{"compound": "KCr3Te3", "space_group": "P63/m", "method": "DFT (r2SCAN)", "splitting between the top valence band and the next same-spin band [eV]": 0.01}
{"compound": "cesium tetraiodoferrate(III) (CsFeI4)", "space_group": "P21/c", "method": "r2SCAN+U+rVV10", "splitting between the top valence band and the next same-spin band [eV]": 0.00}
{"compound": "AmBrF", "space_group": "P4/nmm", "method": "DFT (r2SCAN)", "splitting between the top valence band and the next same-spin band [eV]": 0.00}
{"compound": "Sr3Mn2Cu2As4", "space_group": "P-3m1", "method": "DFT (r2SCAN)", "splitting between the top valence band and the next same-spin band [eV]": 0.00}
{"compound": "LiGdTe2", "space_group": "R-3m", "method": "r2SCAN+rVV10", "splitting between the top valence band and the next same-spin band [eV]": 0.01}
{"compound": "HgCrSeO6", "space_group": "C2", "method": "DFT (r2SCAN)", "splitting between the top valence band and the next same-spin band [eV]": 0.05}
{"compound": "Sr3CrN3", "space_group": "Cmcm", "method": "DFT (r2SCAN)", "splitting between the top valence band and the next same-spin band [eV]": 0.88}
{"compound": "FrAgF3", "space_group": "I4/mcm", "method": "DFT (r2SCAN)", "splitting between the top valence band and the next same-spin band [eV]": 0.49}
{"compound": "K2CeInBr8", "space_group": "P2/m", "method": "r2SCAN+U", "splitting between the top valence band and the next same-spin band [eV]": 1.00, "absolute VBM↑–VBM↓ separation [eV]": 1.01}
{"compound": "SrEu2Ti2O7", "space_group": "I4/mmm", "method": "DFT (r2SCAN)", "splitting between the top valence band and the next same-spin band [eV]": 0.00}
{"compound": "AgIr2F11", "space_group": "I4/mcm", "method": "DFT (r2SCAN)", "splitting between the top valence band and the next same-spin band [eV]": 0.00}
{"compound": "Rb4AgCl6", "space_group": "P4/mnc", "method": "r2SCAN+rVV10", "splitting between the top valence band and the next same-spin band [eV]": 0.13}
{"compound": "alpha-technetium trichloride", "method": "r2SCAN+rVV10", "splitting between the top valence band and the next same-spin band [eV]": 0.03}
{"compound": "C26H24Br2CuN4O8", "space_group": "P-1", "method": "r2SCAN+rVV10", "splitting between the top valence band and the next same-spin band [eV]": 0.49, "absolute VBM↑–VBM↓ separation [eV]": 0.03}
{"compound": "melilite Sr2CoSi2O7", "method": "r2SCAN+U", "splitting between the top valence band and the next same-spin band [eV]": 0.32}
{"compound": "CsSrUCl6", "space_group": "P-31c", "method": "r2SCAN+U", "splitting between the top valence band and the next same-spin band [eV]": 0.00}
{"compound": "NaCe2TaO6", "space_group": "P21/c", "method": "r2SCAN+U", "splitting between the top valence band and the next same-spin band [eV]": 0.00, "absolute VBM↑–VBM↓ separation [eV]": 2.70}
{"compound": "K2YNpTe4", "space_group": "P2/m", "method": "r2SCAN+rVV10", "splitting between the top valence band and the next same-spin band [eV]": 0.00}
{"compound": "CuInTeO6", "space_group": "P42nm", "method": "DFT (r2SCAN)", "splitting between the top valence band and the next same-spin band [eV]": 0.21}
{"compound": "Y4MnOS6", "space_group": "P63mc", "method": "DFT (r2SCAN)", "splitting between the top valence band and the next same-spin band [eV]": 0.00}
{"compound": "Na2NpSbTe4", "space_group": "P2/m", "method": "r2SCAN+rVV10", "splitting between the top valence band and the next same-spin band [eV]": 0.19}
{"compound": "Na3ZrV2S6", "space_group": "C2/m", "method": "DFT (r2SCAN)", "splitting between the top valence band and the next same-spin band [eV]": 0.04}
{"compound": "ZnFeGeO4", "space_group": "P4122", "method": "r2SCAN+U", "splitting between the top valence band and the next same-spin band [eV]": 0.08}
{"compound": "Cs3Ag2F9", "space_group": "P-3m1", "method": "DFT (r2SCAN)", "splitting between the top valence band and the next same-spin band [eV]": 0.00}